1. Cu2In2Co (Fmmm): HSE06 mean density of states in a window of roughly ±0.4 eV centred on EF 0.322 states/eV per atom, spin polarization near EF -13.45 %, largest local magnetic moment (spin contribution) 1.986 μ_B
2. GaAg3Mg4 (P4/mmm): r2SCAN (remark: doubtful) mean density of states in a window of roughly ±0.4 eV centred on EF 0.272 states/eV per atom
3. Al3Mn (I4/mmm), Ga-for-Al substitution (site 1 of 2), site fraction 1/27: HISS mean density of states in a window of roughly ±0.4 eV centred on EF 0.327 states/eV per atom, spin polarization near EF -3.88 %, net magnetic moment of the simulation cell (spin only) 28.65 μ_B, largest local magnetic moment (spin contribution) 3.781 μ_B
4. L12 Ir3Nb, Cr-for-Ir substitution, site fraction 1/24: PBEsol mean density of states in a window of roughly ±0.4 eV centred on EF 0.491 states/eV per atom, spin polarization near EF -0.38 %, net magnetic moment of the simulation cell (spin only) 1.495 μ_B, largest local magnetic moment (spin contribution) 1.423 μ_B
5. NiLaSiN (P4/nmm): r2SCAN+rVV10 mean density of states in a window of roughly ±0.4 eV centred on EF 0.432 states/eV per atom
6. ordered NbS0.5Se1.5 (P-6m2): LDA mean density of states in a window of roughly ±0.4 eV centred on EF 0.747 states/eV per atom
7. TiW2HfO8 (Cmm2), neutral missing O atom (site 3 of 4), supercell size: 24 atoms: r2SCAN mean density of states in a window of roughly ±0.4 eV centred on EF 0.278 states/eV per atom
8. Sc4C2Bi (R-3m), Cd substituting for Bi, 1 in 4: optB88-vdW mean density of states in a window of roughly ±0.4 eV centred on EF 0.670 states/eV per atom
9. MoNb2Si2 (P4/mbm), neutral antisite Nb on the Mo sublattice, supercell size: 30 atoms: HSE06 mean density of states in a window of roughly ±0.4 eV centred on EF 0.460 states/eV per atom
10. Cu2Au3 (R-3m), Ag-for-Au substitution (next to 9 Au and 3 Cu), site fraction 1/21: r2SCAN mean density of states in a window of roughly ±0.4 eV centred on EF 0.292 states/eV per atom
11. TmNiSb (F-43m): PBEsol mean density of states in a window of roughly ±0.4 eV centred on EF 2.524 states/eV per atom, spin polarization near EF -81.35 %, largest local magnetic moment (spin contribution) 1.519 μ_B
12. FeCo4Pd3B8 (P1): HSE06 mean density of states in a window of roughly ±0.4 eV centred on EF 0.197 states/eV per atom
13. Ag3RbSe2 (C2/m): PBEsol mean density of states in a window of roughly ±0.4 eV centred on EF 0.126 states/eV per atom
14. Zn3Pd4Mn (Pmmm): HSE06 mean density of states in a window of roughly ±0.4 eV centred on EF 0.196 states/eV per atom, spin polarization near EF -7.90 %, modulus of rigidity (Hill average) 60.31 GPa, Hill-averaged Young's modulus 158.0 GPa, largest local magnetic moment (spin contribution) 4.478 μ_B, Voigt-Reuss-Hill Poisson ratio ν_VRH 0.310
15. Zr4ZnInC2 (P-6m2), Au substituting for Zn, 1 in 4: r2SCAN mean density of states in a window of roughly ±0.4 eV centred on EF 0.521 states/eV per atom
16. LaRu2In2B (P4/mmm), Ga substituting for B, 1 in 4: r2SCAN+SOC mean density of states in a window of roughly ±0.4 eV centred on EF 0.394 states/eV per atom
17. Nb2Ta6CN3 (P2/m), neutral missing Ta atom (site 2 of 3), supercell size: 24 atoms: r2SCAN+D3(BJ)-ATM mean density of states in a window of roughly ±0.4 eV centred on EF 0.395 states/eV per atom
18. MoV11 (Immm), neutral missing vanadium atom (site 1 of 5), supercell size: 24 atoms: LDA mean density of states in a window of roughly ±0.4 eV centred on EF 1.485 states/eV per atom
19. Sr3Cu2O7 (I4/mmm), Ba substituting for Sr (9-fold site), 1 in 12: TM mean density of states in a window of roughly ±0.4 eV centred on EF 0.537 states/eV per atom
20. Cr3V (P4/mmm): N12 mean density of states in a window of roughly ±0.4 eV centred on EF 0.684 states/eV per atom
21. ordered Ta3.5Nb0.5N3 (C2/m): PBEsol mean density of states in a window of roughly ±0.4 eV centred on EF 0.341 states/eV per atom, modulus of rigidity (Hill average) 166.3 GPa, Hill-averaged Young's modulus 427.1 GPa, maximum zone-centre phonon frequency ω_max of the modelled cell 646.6 cm-1, mixing energy relative to Nb4N3 and Ta4N3 in the I4/mmm structure 0.567 meV atom⁻¹, Voigt-Reuss-Hill Poisson ratio ν_VRH 0.284
22. Pt3TiCa2Si4 (P-4m2), neutral missing Ca atom, supercell size: 30 atoms: r2SCAN mean density of states in a window of roughly ±0.4 eV centred on EF 0.498 states/eV per atom
23. Rh9La3B2Ge (P-3m1), neutral interstitial B, supercell size: 30 atoms: mBEEF mean density of states in a window of roughly ±0.4 eV centred on EF 0.365 states/eV per atom
24. In2Pd9Y (P4/mmm), neutral antisite Y on the In sublattice, supercell size: 24 atoms: TM mean density of states in a window of roughly ±0.4 eV centred on EF 0.656 states/eV per atom